{"formula": "hcp Cd", "sg": "P63/mmc", "case": "-3% biaxial strain in the (10-10) plane", "xc": "CHGNet 0.3.0 (machine-learned potential)", "remark": "without LO-TO splitting", "highest phonon wavenumber at q = 0 (without LO–TO splitting) [cm-1]": 52}
{"formula": "Sn3N2P2", "sg": "P2_1/m", "xc": "DFT (PBEsol)", "volumetric mass density [g/cm^3]": 4.956, "average nearest-neighbor distance ⟨d_NN⟩ [Å]": 2.184, "a-axis lattice constant [Å]": 8.904, "b-axis lattice constant [Å]": 3.902, "unit-cell parameter c [Å]": 9.483, "cell angle beta (conventional cell) [°]": 114.9}
{"formula": "PbSiC2", "sg": "R3m", "case": "-3% biaxial strain in the (0001) plane", "xc": "DFT (PBE)", "strain energy per atom [meV atom⁻¹]": 27.92, "direction-averaged in-plane stress σ_ip (positive for tension) [GPa]": -10.90, "harmonic mean of the directional hole effective masses [mₑ]": 0.393}
{"formula": "YCrO3", "sg": "Pnma", "xc": "DFT (PBEsol)", "remark": "not the ground state", "total magnetic moment per atom [μ_B/atom]": 0.6}
{"formula": "NaIn3", "sg": "Pm-3m", "xc": "vdW-DF-cx", "v_L (polycrystal) [km s⁻¹]": 2.897, "polycrystalline transverse sound velocity [km s⁻¹]": 1.498, "Debye temperature derived from elastic moduli [K]": 170.3}
{"formula": "SnSi11", "sg": "P-4m2", "xc": "PBE+D2", "remark": "doubtful: it includes the strain energy of another functional's geometry", "E_form [eV/atom]": 0.0}
{"formula": "B20 MnSi", "sg": "P2_13", "case": "(001) in-plane biaxial strain of -2.4%", "xc": "DFT (PBEsol)", "volumetric mass density [g/cm^3]": 6.325, "average nearest-neighbor distance ⟨d_NN⟩ [Å]": 2.247, "shortest Mn nearest-neighbour distance [Å]": 2.247, "longest Mn–neighbour distance in the first coordination sphere [Å]": 2.770, "strain perpendicular to the (001) plane [%]": 1.558, "experiment": "unstrained MnSi (P213): density 5.9 g/cm³ (288 K)"}
{"formula": "Ge3Sn", "sg": "P-3m1", "xc": "PET-OMat-S (machine-learned potential)", "V/N [A^3/atom]": 27}
{"formula": "Co3Ni4Al4", "sg": "P3m1", "xc": "MACE-MPA-0 (machine-learned potential)", "remark": "without LO-TO splitting", "highest phonon wavenumber at q = 0 (without LO–TO splitting) [cm-1]": 363}
{"formula": "Sb2Te3", "sg": "Pnma", "case": "uniaxial strain ∥ [001]: +2.4%", "xc": "HSE06@PBE", "calculated minimum direct energy gap [eV]": 0.801}
{"formula": "Ba2TiSnO6", "sg": "Pmm2", "xc": "DFT (PBE)", "V/N [A^3/atom]": 14}
{"formula": "SrAl2HfO6", "sg": "Imm2", "xc": "DFT-LDA", "calculated electronic band gap [eV]": 3.9}